Simulation summary

At the DFT-r2SCAN level, SrAsH [Cmcm, No. 63] shows a mass density of 4.47 g/cm3, an energy relative to competing phases of 71 meV per atom and a density of states at the Fermi energy of 0.19 per eV per atom. At the DFT-r2SCAN level, MoGeSi [P4/nmm, No. 129] shows a mass density of 7.26 g/cm3, a cohesive energy E_c of 5.03 eV per atom and a density of states at the Fermi energy of 0.111 per eV per atom. According to r²SCAN+rVV10, Ge3TeI2Br2 [P-3m1, No. 164] has an enthalpy of formation of -0.30 eV per atom. At the linear response in PBEsol level, Sn2AsSe [P4/mmm, No. 123] shows a λ_ep of 1.05. At the r²SCAN, of the electrons alone, at long wavelengths level, potassium metavanadate [Pbcm, No. 57] shows an index of refraction of 1.774 and a birefringence Δn of 0.126. Experiment gives it a refractive index of 1.842 (at 589 nm, middle principal value) and a size of the birefringence of 0.142. At the DFT-HSE06 level, LuAP perovskite shows a calculated minimum direct band gap of 7.84 eV. According to DFT-PBEsol, Hf4CN3 [I4/mmm, No. 139] (wavelength: 800, thickness: 10) has a lowest plasma energy ħω_p over all polarisations of 5.45 eV, an intermediate-to-maximum principal plasma frequency ratio of 1, a photon-energy span of the optically clear window above the lowest-lying plasmon mode of 0.00 eV, a reflectance (800 nm) of 93 %, a Q_LSP (−ε′/ε″) at 800 nm of 5.28 and a L* value of 89. According to r²SCAN+rVV10, at 0 K, by one route, lithium dihydrogen arsenate [Fdd2, No. 43] has a spontaneous polarisation of 24.6 μC/cm². At the DFT-r2SCAN level, Na2Pb2O3 [I2_13, No. 199] shows a mass density of 6.97 g/cm3 and a cohesive energy E_c of 3.69 eV per atom. At the r²SCAN+rVV10 level, YInSe2 [R-3m, No. 166] shows a total magnetic moment per atom of 0.00 μB/atom. According to r²SCAN+rVV10, NaCaAs [Pnma] has a mass density of 3.17 g/cm3 and a cohesive energy E_c of 3.17 eV per atom. At the DFT-HSE06 level, Bi6UO12 [R-3, No. 148] shows a calculated minimum direct band gap of 3.33 eV.